Simulation summary

formula  symmetry  system  theory  remark  result
Ni₃In  I4/mmm  (100) surface, 5.7 Å thick  BEEF-vdW  -  E_vac − EF 4.79 eV
Pd₂CuSn  Fm3̄m  -  SCAN+rVV10  -  N(E) within ~0.4 eV of EF 0.395 states/eV per atom
SrAg2Te2  I4/mmm  -  HSE06  -  theoretical VBM–CBM gap 1.31 eV
Mg₆Ir₂Ag  P3̄m1  Cd_Mg center (next to 4 Ir and 10 Mg), on 1 of 24 sublattice sites  HSE06  -  substitution energy E_sub 0.15 eV
MnCo₃Al₄  P4/mmm  (110) surface, 10.0 Å thick  r2SCAN  -  N(E) within ~0.2 eV of EF 0.512 states/eV per atom; near-EF spin polarization -15.86 %; largest on-site spin moment 3.438 Bohr magnetons
TiCr2  Fd-3m  La substituting for Ti, 1 in 8  HSE06  -  substitution energy E_sub 4.50 eV
LiNbIrAl  F4̄3m  (110) surface, 6.5 Å thick  HISS  -  theoretical VBM–CBM gap 0.00 eV
M'-gadolinium tantalate  -  K_Gd center, on 1 of 4 sublattice sites  HSE06  -  theoretical widest DOS gap near the Fermi level EF 3.275 eV; theoretical HOMO-LUMO gap 0.000 eV; cell spin magnetic moment 19 Bohr magnetons; largest on-site spin moment 6.847 Bohr magnetons
Ta2RuSi2  C2/m  (100) surface, 8.6 Å film  r2SCAN  -  N(E) within ~0.2 eV of EF 0.708 states/eV per atom
Sr2Cu2HfSe5  C2/m  (010) surface, 4.0 Å film  PBEsol  -  electron affinity χ 3.20 eV
Ni₂In₃  P3̄m1  Nb_Ni center, on 1 of 12 sublattice sites  HSE06  doubtful  substitution energy E_sub 2.21 eV
LiLa₂FeO₆  R3̄  Si_Fe center, on 1 of 4 sublattice sites  r²SCAN+rVV10  not the ground state  cell spin magnetic moment 10 Bohr magnetons; largest on-site spin moment 2.425 Bohr magnetons
purple plague (AuAl₂)  -  (311) surface, 5.4 Å thick  PBEsol  doubtful  N(E) within ~0.2 eV of EF 0.453 states/eV per atom
Pd₃AgZn  C2/m  -  PET-MAD-S 1.6 (machine-learned potential)  -  bulk modulus K 135 GPa
Pt2Au  I4/mmm  (110) surface, 9.9 Å film  HSEsol  -  E_vac − EF 5.72 eV
HfTi₂GeO₈  Cm  -  HSE06  -  unit cell dimension a 12.27 Å; b lattice parameter 3.769 Å; cell parameter along the c axis 6.584 Å
barium disilicide (BaSi₂)  P6/mmm  Eu_Ba center, on 1 of 12 sublattice sites  PBEsol  -  N(E) within ~0.4 eV of EF 0.589 states/eV per atom; near-EF spin polarization 11.05 %; cell spin magnetic moment 6.778 Bohr magnetons; largest on-site spin moment 6.796 Bohr magnetons
LaNiCu2  R3m  (11-20) surface, 4.1 Å film  PBEsol  -  surface formation energy 1.42 J/m^2
Ti₃Cu₆Al  Amm2  Co_Cu center (site 6 of 6), with 16.7% cobalt  LDA  -  N(E) within ~0.4 eV of EF 0.700 states/eV per atom; cell spin magnetic moment 0.000 Bohr magnetons; largest on-site spin moment 0.000 Bohr magnetons
BaCaZnAs₂  Cmc2₁  (110) surface, 8.4 Å thick  PBEsol  -  theoretical VBM–CBM gap 1.17 eV
Hg₂Zn₃Te₅  Cm  (010) surface, 4.4 Å thick  SevenNet-l3i5 (machine-learned potential)  -  surface formation energy 0.11 J/m^2
KRuPb₂O₆  P2₁/c  (010) surface, 12.5 Å thick  r2SCAN  doubtful  E_vac − EF 5.04 eV
Y₈O₃N₃  C222  -  r2SCAN  -  N(E) within ~0.4 eV of EF 0.518 states/eV per atom; enthalpy of mixing ΔH_mix from the I4/mmm end members Y₄N₃ and Y₄O₃ -16.34 meV/atom
RuIrCuAl  P4mm  (110) surface, 6.1 Å thick  LDA  -  E_vac − EF 4.96 eV
U₂SiGeO₇N  P1  distant dopant pair  TASK  -  cell spin magnetic moment 6.013 Bohr magnetons; largest on-site spin moment 1.670 Bohr magnetons
SrZn₂F₆  C2/m  -  HSE06  -  theoretical minimum vertical band gap 7.244 eV
La₂PtPd₂  Immm  (100) surface, 12.4 Å thick  HSEsol  -  E_vac − EF 3.22 eV
Cu₂GeSe₂Te  Imm2  (010) surface, 11.9 Å thick  WC  -  N(E) within ~0.2 eV of EF 0.072 states/eV per atom
MnCo₃B₂  Fmm2  -  HSE03  -  N(E) within ~0.2 eV of EF 0.251 states/eV per atom; near-EF spin polarization -33.61 %; largest on-site spin moment 3.346 Bohr magnetons
NbAuSe₂  P6₃/mmc  (101̄0) surface, 8.9 Å thick  r²SCAN+SOC  doubtful: it includes the strain energy of another functional's geometry  surface formation energy 0.79 J/m^2
CaZn₃RuO₆  R3̄c  -  SevenNet-l3i5 (machine-learned potential)  -  highest Gamma-point phonon wavenumber of the calculated cell 641.0 cm-1
Ag5Ga4  I4/mmm  (110) surface, 14.0 Å film  PBEsol  -  surface formation energy 0.60 J/m^2